Simulation summary

| Compound | Space group | Functional | Result |
|---|---|---|---|
| Sr2MgAu7 | P-4m2 | r2SCAN meta-GGA | imaginary part of the interband dielectric function at 0.5 eV 83; imaginary part of the interband dielectric function at 0.75 eV 42; imaginary part of the interband dielectric function at 1 eV 26; imaginary part of the interband dielectric function at 1.25 eV 17; imaginary part of the interband dielectric function at 1.5 eV 15; imaginary part of the interband dielectric function at 2 eV 9.4 |
| Y2Pt4CuSi3 | P-4m2 | r2SCAN meta-GGA | imaginary part of the interband dielectric function at 3 eV 9.4; imaginary part of the interband dielectric function at 5 eV 8.0 |
| NbW2 | Fmmm | r2SCAN meta-GGA | imaginary part of the interband dielectric function at 3 eV 20; imaginary part of the interband dielectric function at 5 eV 23 |
| Y6Sb5Te | C2/m | r2SCAN+rVV10 | imaginary part of the interband dielectric function at 3 eV 10; imaginary part of the interband dielectric function at 5 eV 11 |
| SrAg2ZnSn | Imm2 | r2SCAN meta-GGA | imaginary part of the interband dielectric function at 0.5 eV 21; imaginary part of the interband dielectric function at 0.75 eV 25; imaginary part of the interband dielectric function at 1 eV 29; imaginary part of the interband dielectric function at 1.25 eV 25; imaginary part of the interband dielectric function at 1.5 eV 30; imaginary part of the interband dielectric function at 2 eV 23 |
| Pd2CuZn8 | P-1 | r2SCAN meta-GGA | imaginary part of the interband dielectric function at 0.5 eV 82; imaginary part of the interband dielectric function at 0.75 eV 45; imaginary part of the interband dielectric function at 1 eV 30; imaginary part of the interband dielectric function at 1.25 eV 19; imaginary part of the interband dielectric function at 1.5 eV 12; imaginary part of the interband dielectric function at 2 eV 15 |
| La3Au4In4 | Immm | r2SCAN meta-GGA | imaginary part of the interband dielectric function at 3 eV 11; imaginary part of the interband dielectric function at 5 eV 6.8 |
| La2MgAu3Ge4 | P-4m2 | r2SCAN meta-GGA | imaginary part of the interband dielectric function at 3 eV 15; imaginary part of the interband dielectric function at 5 eV 6.6 |
| YPd3 | P63/mmc | r2SCAN meta-GGA | imaginary part of the interband dielectric function at 3 eV 20; imaginary part of the interband dielectric function at 5 eV 7.7 |
| MnCo2 | P-3m1 | r2SCAN meta-GGA | imaginary part of the interband dielectric function at 0.5 eV 52; imaginary part of the interband dielectric function at 0.75 eV 27; imaginary part of the interband dielectric function at 1 eV 24; imaginary part of the interband dielectric function at 1.25 eV 21; imaginary part of the interband dielectric function at 1.5 eV 21; imaginary part of the interband dielectric function at 2 eV 17 |
| Ta6VOs | I4/mmm | r2SCAN meta-GGA | imaginary part of the interband dielectric function at 0.5 eV 75; imaginary part of the interband dielectric function at 0.75 eV 52; imaginary part of the interband dielectric function at 1 eV 29; imaginary part of the interband dielectric function at 1.25 eV 28; imaginary part of the interband dielectric function at 1.5 eV 26; imaginary part of the interband dielectric function at 2 eV 20 |
| YCo2As2 | I4/mmm | r2SCAN meta-GGA | imaginary part of the interband dielectric function at 0.5 eV 21; imaginary part of the interband dielectric function at 0.75 eV 27; imaginary part of the interband dielectric function at 1 eV 25; imaginary part of the interband dielectric function at 1.25 eV 21; imaginary part of the interband dielectric function at 1.5 eV 21; imaginary part of the interband dielectric function at 2 eV 14 |